Simulation summary

Formula	Symmetry	Case	Functional	Result
NbO(AsO₄)	P4/n, no. 85	-	r2SCAN+rVV10	shear elastic modulus 58 GPa; Young's modulus E 135 GPa
Ba2Bi2O5	P21/c	-	a learned potential, on a structure that the potential relaxed and DFT didn't	volume of the MLFF-optimized structure without DFT optimization 17.64 Å^3/atom; energy of formation ΔEf from a machine-learned interatomic potential at the geometry optimized with that potential rather than DFT -2.073 eV/atom; ΔE_MLIP vs. competing phases (MLIP-relaxed, not DFT-relaxed) 29 meV per atom
SrMnO3	C2221	-	HSE06 (on a learned potential's structures, which DFT didn't relax again where its forces were small, with any size correction from that potential's own relaxations, and in HSE06's lattice)	HSE06 3D percolation barrier for interstitial H migration 0.90 eV
Li₂B₃C₃	P6₃/mcm, no. 193	-	PBEsol	E_form -0.17 eV/atom
NiCo3Sn6Te6	P1	(001) surface	BEEF-vdW, on RPBE's structures	H adsorption energy (BEEF-vdW) -0.21 eV; O adsorption energy (BEEF-vdW) 0.80 eV; hydrogen adsorption energy minus oxygen adsorption energy with the BEEF-vdW functional -1.02 eV
GaB₆	C2/m, no. 12	-	r²SCAN	net spin moment 0.00 μB/atom
NiPt₃Al₄ (101̄1) surface	R3, no. 146	ISPIN = 1	r²SCAN	surface energy σ 1.64 J m-2
NaLiZn2Ga2Si6S6	C2/m	-	r2SCAN+rVV10	volume 20.6 Å^3/atom